Calculated properties

With r2SCAN+rVV10, we obtain for francium copper bromide (Fr3Cu2Br7) (I4/mmm) an absorption of a small sphere in water (400 to 700 nm) of 4.1 μm²/μm³ and an absorption of a small sphere in water (700 to 1350 nm) of 22 μm²/μm³.
Calculations on Y2CuGa intermetallic (Fm-3m) with r2SCAN yield an absorption of a small sphere in water (400 to 700 nm) of 16 μm²/μm³ and an absorption of a small sphere in water (700 to 1350 nm) of 6.2 μm²/μm³.
Calculations on ordered LiMg0.25Cd0.75 (P-4m2) with r2SCAN yield an absorption of a small sphere in water (400 to 700 nm) of 30 μm²/μm³ and an absorption of a small sphere in water (700 to 1350 nm) of 1.5 μm²/μm³.
Calculations on Y3MgZn4 intermetallic (R-3m) with r2SCAN yield an absorption of a small sphere in water (400 to 700 nm) of 16 μm²/μm³ and an absorption of a small sphere in water (700 to 1350 nm) of 7.3 μm²/μm³.
With r2SCAN, we obtain for Sr2In3Al (Cm) an absorption of a small sphere in water (400 to 700 nm) of 11 μm²/μm³ and an absorption of a small sphere in water (700 to 1350 nm) of 3.9 μm²/μm³.
Calculations on Sr4Zn3 intermetallic (R-3m) with r2SCAN yield an absorption of a small sphere in water (400 to 700 nm) of 45 μm²/μm³ and an absorption of a small sphere in water (700 to 1350 nm) of 6.7 μm²/μm³.
With r2SCAN, we obtain for Sc2RuPt (P4/mmm) an absorption of a small sphere in water (400 to 700 nm) of 19 μm²/μm³ and an absorption of a small sphere in water (700 to 1350 nm) of 4.4 μm²/μm³.
With r2SCAN, we obtain for La2Pd3Ge2 (C2/m) an absorption of a small sphere in water (400 to 700 nm) of 15 μm²/μm³ and an absorption of a small sphere in water (700 to 1350 nm) of 5.1 μm²/μm³.
With r2SCAN, we obtain for hafnium tantalum arsenide (HfTaAs) (Pnma) an absorption of a small sphere in water (400 to 700 nm) of 13 μm²/μm³ and an absorption of a small sphere in water (700 to 1350 nm) of 4.9 μm²/μm³.
Calculations on Mg17Ga12 (I-43m) with r2SCAN yield an absorption of a small sphere in water (400 to 700 nm) of 5.7 μm²/μm³ and an absorption of a small sphere in water (700 to 1350 nm) of 1.7 μm²/μm³.
With r2SCAN, we obtain for CaPtGe (Pnma) an absorption of a small sphere in water (400 to 700 nm) of 23 μm²/μm³ and an absorption of a small sphere in water (700 to 1350 nm) of 6.8 μm²/μm³.
Calculations on lanthanum magnesium iridium oxide (La2MgIrO6) (R-3) with r2SCAN yield an absorption of a small sphere in water (400 to 700 nm) of 2.3 μm²/μm³ and an absorption of a small sphere in water (700 to 1350 nm) of 0.23 μm²/μm³.